DFT results

| crystal | space group | case | functional | remark | result |
|---|---|---|---|---|---|
| TaNb2CN2 | Cm | - | LDA | - | mean density of states in a window of roughly ±0.2 eV centred on EF 0.461 states/eV per atom |
| ScTiNi4Al2 | P4/mmm | - | BLYP | - | mean density of states in a window of roughly ±0.2 eV centred on EF 0.707 states/eV per atom |
| SrC6 | R-3m | - | r²SCAN | - | mean density of states in a window of roughly ±0.2 eV centred on EF 0.221 states/eV per atom |
| Cu5Sn | C2 | - | LDA | - | mean density of states in a window of roughly ±0.2 eV centred on EF 0.288 states/eV per atom |
| VMo2N3 | R32 | - | MS-PBEl | - | mean density of states in a window of roughly ±0.2 eV centred on EF 0.513 states/eV per atom |
| SiGe | R3 | - | GFN1-xTB (tight binding) | - | mean density of states in a window of roughly ±0.2 eV centred on EF 0.103 states/eV per atom |
| In4AlNSb4 | R3m | - | optB88-vdW | - | mean density of states in a window of roughly ±0.2 eV centred on EF 0.171 states/eV per atom |
| ZnAlBiS | R3m | - | r2SCAN+D3(BJ) | - | mean density of states in a window of roughly ±0.2 eV centred on EF 0.051 states/eV per atom |
| PdCuGa2 | Fm-3m | - | sX-LDA | - | mean density of states in a window of roughly ±0.2 eV centred on EF 0.177 states/eV per atom; average band velocity magnitude at EF 14.33 10⁵ m/s |
| ScCdAg2 | P4mm | - | TM | - | mean density of states in a window of roughly ±0.2 eV centred on EF 0.666 states/eV per atom; average band velocity magnitude at EF 4.088 10⁵ m/s |
| Y3LiCu2 | P4/mmm | constrained to the Y3PdCu2 lattice | r2SCAN+D3(BJ)+SOC | - | mean density of states in a window of roughly ±0.2 eV centred on EF 0.614 states/eV per atom |
| TaRu5Si4 | P4/mmm | -0.75% biaxial strain in the (110) plane | GAM | - | mean density of states in a window of roughly ±0.2 eV centred on EF 0.353 states/eV per atom; avg. in-plane stress (+ = tension) -3.841 GPa |
| VW2C2 | Immm | - | r²SCAN | - | mean density of states in a window of roughly ±0.2 eV centred on EF 0.423 states/eV per atom |
| Ca3PdAl3Ge2 | P-62m | - | WC | doubtful | mean density of states in a window of roughly ±0.2 eV centred on EF 0.406 states/eV per atom |
| La2ScSn2 | Immm | constrained to the La2ScGe2 lattice | optB86b-vdW | - | mean density of states in a window of roughly ±0.2 eV centred on EF 0.959 states/eV per atom |
| CsAuAlF6 | C2 | - | PBEsol+D3 | - | mean density of states in a window of roughly ±0.2 eV centred on EF 0.607 states/eV per atom |